At the PBEsol level, the (11-20) facet of Mg2PbS3 (P-3m1, trigonal) (film 9.5 angstroms in thickness) shows a specific surface energy of 0.7 J/m².
At the HSE06 level, the (100) facet of Cd4HgTe5 (I-4m2, tetragonal) (film 6.9 angstroms in thickness) shows a specific surface energy of 0.2 J/m².
According to rev-vdW-DF2, the (100) facet of BaCuAs (I4_1md, tetragonal) (film 4.4 angstroms in thickness) (remark: doubtful: it includes the strain energy of another functional's geometry) has a specific surface energy of 0.8 J/m².
According to PBEsol, the (100) facet of EuSnF7 (P2_1, monoclinic) (film 11.8 angstroms in thickness) has a specific surface energy of 0.7 J/m².
According to vdW-DF-cx, the (101) surface of Ti2MoGa2 (P4/mbm) (12.1 Å film) (remark: doubtful: it includes the strain energy of another functional's geometry) has a specific surface energy of 2.4 J/m².
At the r²SCAN+SOC level, the (100) facet of CaIr2GaSi (P4/nmm, tetragonal) (film 6.2 angstroms in thickness) shows a specific surface energy of 1.6 J/m².
At the r²SCAN+rVV10 level, the (110) facet of La2NiSn4 (Amm2, orthorhombic) (film 8.0 angstroms in thickness) (remark: doubtful: it includes the strain energy of another functional's geometry) shows a specific surface energy of 1.2 J/m².
According to PBEsol, the (110) facet of MgPd5Ag4 (P4/mmm, tetragonal) (film 4.5 angstroms in thickness) has a specific surface energy of 1.3 J/m².
According to HSE06, the (010) surface of PtPdTe2Se2 (Pc) (6.5 Å film) (remark: doubtful: it includes the strain energy of another functional's geometry) has a specific surface energy of 0.0 J/m².
At the r²SCAN+D3(BJ)-ATM level, the (11-20) facet of Ta4GaAlC2 (P-6m2, hexagonal) (film 7.7 angstroms in thickness) shows a specific surface energy of 3.1 J/m².
At the r2SCAN level, the (001) surface of CsBH4 (F-43m) (10.8 Å film) shows a specific surface energy of 0.1 J/m².
At the HSE06 level, the (11-20) facet of Mg4PtSi2 (R-3m, rhombohedral) (film 4.4 angstroms in thickness) (remark: doubtful: it includes the strain energy of another functional's geometry) shows a specific surface energy of 0.9 J/m².
At the PBEsol level, the (100) facet of Sr2BeP2 (Cmc2_1, orthorhombic) (film 7.9 angstroms in thickness) shows a specific surface energy of 1.0 J/m².
At the r²SCAN+SOC level, the (100) surface of CaRu2C2 (I4/mmm) (3.8 Å film) shows a specific surface energy of 1.4 J/m².
At the PBEsol level, the (110) facet of Au2Al (Fm-3m, cubic) (film 8.5 angstroms in thickness) shows a specific surface energy of 1.0 J/m².
At the HSE12s level, the (11-20) facet of Co2Pd2Ni (R3m, rhombohedral) (film 7.8 angstroms in thickness) (remark: doubtful: it includes the strain energy of another functional's geometry) shows a specific surface energy of 1.2 J/m².
According to PBEsol+SOC, the (100) surface of YbFe4Ge2 (P42/mnm) (7.1 Å film) has a specific surface energy of 1.9 J/m².
According to PBEsol, the (110) facet of Y5CuTe4 (I4/m, tetragonal) (film 6.7 angstroms in thickness) has a specific surface energy of 0.7 J/m².
According to PET-OMat-S (machine-learned potential), the (010) surface of GaAl2AsSb2 (Cm) (8.5 Å film) has a specific surface energy of 0.5 J/m².
At the r²SCAN+SOC level, the (11-20) facet of Ru5Pt (P-6m2, hexagonal) (film 8.1 angstroms in thickness) (remark: doubtful: it includes the strain energy of another functional's geometry) shows a specific surface energy of 3.3 J/m².
According to PBEsol, the (10-10) facet of Fe2Co (P-3m1, trigonal) (film 6.9 angstroms in thickness) has a specific surface energy of 3.0 J/m².
According to r2SCAN, the (100) surface of SrAg2Bi2 (P4/nmm) (9.5 Å film) has a specific surface energy of 0.6 J/m².
At the HSE06 level, the (100) facet of CaZn2GaAl (I-4m2, tetragonal) (film 6.1 angstroms in thickness) (remark: doubtful: it includes the strain energy of another functional's geometry) shows a specific surface energy of 1.0 J/m².
According to AM05, the (110) surface of Sr2OsH6 (Fm-3m) (5.3 Å film) (remark: doubtful: it includes the strain energy of another functional's geometry) has a specific surface energy of 0.7 J/m².
At the PBEsol level, the (110) surface of PtCu2 (I41/amd) (7.8 Å film) shows a specific surface energy of 2.1 J/m².
At the HSE06 level, the (110) surface of Ba2SrGa (P4/mmm) (11.6 Å film) (remark: doubtful: it includes the strain energy of another functional's geometry) shows a specific surface energy of 0.4 J/m².
At the PET-MAD-S 1.6 (machine-learned potential) level, the (010) facet of La6Te3SeS2 (C2/m, monoclinic) (film 6.4 angstroms in thickness) shows a specific surface energy of 1.0 J/m².
At the r²SCAN+D3(BJ)-ATM level, the (11-20) facet of MgCd2HgTe4 (R3m, rhombohedral) (film 9.2 angstroms in thickness) (remark: doubtful: it includes the strain energy of another functional's geometry) shows a specific surface energy of 0.3 J/m².
At the r2SCAN level, the (110) facet of La5RuSe4 (I4/m, tetragonal) (film 13.4 angstroms in thickness) shows a specific surface energy of 0.6 J/m².
At the HSEsol level, the (010) facet of Pt5In (C2/m, monoclinic) (film 8.5 angstroms in thickness) (remark: doubtful: it includes the strain energy of another functional's geometry) shows a specific surface energy of 2.2 J/m².
According to r²SCAN+rVV10, the (100) facet of Tl2HgSiSe4 (I-42m, tetragonal) (film 11.9 angstroms in thickness) (remark: doubtful: it includes the strain energy of another functional's geometry) has a specific surface energy of 0.3 J/m².
At the r2SCAN level, the (11-20) facet of LaZnAsN (P6_3mc, hexagonal) (film 10.0 angstroms in thickness) shows a specific surface energy of 0.8 J/m².